Calculated properties

formula & symmetry & case & functional & remark & result \\
\hline
Mn2Pd3Fe3 & Pmmm, no. 47 & -1.6% biaxial strain in the (001) plane & PBEsol & not the ground state & N(E) within ~0.2 eV of E_F 1.003 states/eV per atom; DOS spin polarization near E_F -48.35 %; maximum site-projected spin moment 3.447 Bohr magnetons; strain energy per atom 4.904 meV/atom; average in-plane stress (tensile positive) -4.146 GPa \\
V3Sb2 & R-3m, no. 166 & - & r2SCAN+SOC & - & N(E) within ~0.2 eV of E_F 0.795 states/eV per atom \\